The P_Si–Hᵢ pair in 3C-silicon carbide (F-43m, #216) (3C polytype, charge +1, spin 1/2, about C3v symmetry, nucleus: P with 1 H at 1.72 Å and 3 C at 1.77 Å, part of the defect and with the most spin) was studied in DFT-HSE06 (remark: this charge is never the stable one; the isotropic part lacks core polarization), where its smallest-magnitude principal value of the ³¹P hyperfine tensor equals 181 MHz, its ³¹P principal hyperfine coupling constant (intermediate in magnitude) equals 181 MHz and its ³¹P A-tensor principal component of greatest magnitude equals 730 MHz.

Within DFT-HSE06, the S_P–v_P pair in indium phosphide (charge +1, spin 1/2, about C1 symmetry, nucleus: P with 4 In at 2.55 to 2.57 Å, 2.57 Å from the atom with the most spin) (remark: this charge is never the stable one; the isotropic part lacks core polarization) is found to have a smallest-magnitude principal value of the ³¹P hyperfine tensor of 96.7 MHz, a ³¹P principal hyperfine coupling constant (intermediate in magnitude) of 98.3 MHz and a ³¹P A-tensor principal component of greatest magnitude of 151 MHz.